Calculations on Pt12VTa3 (#42) with r2SCAN yield a volume of 15.4 Å³ per atom. Calculations on Ga4As2PBi (#111) with HSEsol yield a volume of 23.5 Å³ per atom. With PBEsol, we obtain for YMg2As2 (#164) a volume of 21.8 Å³ per atom. Calculations on AuAsO3 (#12) with r2SCAN yield a volume of 12.8 Å³ per atom. With PET-MAD-S 1.6 (machine-learned potential), we obtain for Mg3Zr2 (R-3m) a volume of 23.3 Å³ per atom. Calculations on GaAgV2 (#11) with r²SCAN+D3(BJ) yield a volume of 14.4 Å³ per atom. With PBEsol, we obtain for Bi5As3Se12 (Pm) (remark: doubtful: it relaxed to a cell whose proportions differ from the given one's by over 8%) a volume of 26.4 Å³ per atom. Calculations on Ir3Mn (#221) with PBEsol yield a volume of 13.4 Å³ per atom.